Calculated properties

LDA gives BeTe (F-43m) a theoretical minimum vertical band gap of 3.573 eV. When BeTe (F-43m) is measured, the smallest direct gap is 4.1 eV (zinc blende, 300 K, optical reflection).

GW (G0W0 from PBEsol) predicts that zinc-blende InP (F-43m) has a theoretical minimum vertical band gap of 1.164 eV. Experiment gives InP (F-43m) a band gap of 1.34 eV (298 K).

HSE06@PBE gives strontium nitride hydride (Sr2NH) (R-3m) a theoretical minimum vertical band gap of 2.945 eV.

HSE06@PBE gives chalcopyrite LiGaTe2 (I-42d) a theoretical minimum vertical band gap of 2.529 eV. Experiment gives it a band gap of 2.31 eV (chalcopyrite).

GW (G0W0 from PBE) predicts that rock-salt barium selenide (at 1.5 GPa) has a theoretical minimum vertical band gap of 3.203 eV. Experiment gives BaSe (NaCl structure, Fm-3m) at ambient pressure a smallest direct gap of 3.66 eV (2 K, at X).

PBE predicts that galena (lead(II) sulfide) has a theoretical minimum vertical band gap of 0.309 eV. Experiment gives PbS (Fm-3m) a smallest direct gap of 0.41 eV (rocksalt, 300 K, direct).

GW (G0W0 from PBE) predicts that BeZn2S3 (P3m1) (+3% biaxial strain in the (10-10) plane) has a theoretical minimum vertical band gap of 3.675 eV.

GW (G0W0 from PBE) gives niobium iron antimonide (NbFeSb) (F-43m) a theoretical minimum vertical band gap of 0.851 eV.

PBEsol predicts that cubic potassium zinc fluoride (at 12 GPa) has a theoretical minimum vertical band gap of 6.437 eV.

HSE06 predicts that rock-salt SrS (Fm-3m) has a theoretical minimum vertical band gap of 3.918 eV. Measurements on it find a smallest direct gap of 4.83 eV (NaCl type, single crystal, 2 K, direct gap at X point).

HSE06 predicts that rhombohedral aluminum carbide (R-3m) (uniaxial [0001] strain of +1.5%) has a theoretical minimum vertical band gap of 2.918 eV.

r2SCAN+D4 gives moissanite-6H (silicon carbide) (biaxially strained by +2.4% in the (11-20) plane) a theoretical minimum vertical band gap of 3.389 eV. In experiments on unstrained SiC (3C, F-43m), the smallest direct gap is 6.0 eV (298 K).